Computed values

formula, system, theory, remark, result
the reaction N(CH3)2* + CH3OH* → HN(CH3)2* + CH3O* on W(110), -, RPBE//rev-vdW-DF2, -, Ea relative to separately adsorbed reactants 0.41 eV
"Si(110), with one H on each top Si atom", "reaction Si-H* + BuSH → Si-SBu* + H2 (BuSH = butanethiol), 1.25 nm² cell", HSE06-D3(BJ)//r²SCAN+rVV10, r2SCAN+rVV10 missed its lab check on barriers, activation energy from the adsorbed state 1.82 eV; transition-state energy relative to the separated reactants 1.35 eV